Ta (Im-3m, cubic), Cr interstitial migration; optB86b-vdW on r2SCAN geometries (remark: the same calculation in r2SCAN missed its lab check); energy of the highest saddle above the substitutional guest: 3.53 eV
Ti (P63/mmc, hexagonal), Zn interstitial migration; PBEsol on r2SCAN geometries (remark: the same calculation in r2SCAN missed its lab check); energy of the highest saddle above the substitutional guest: 2.69 eV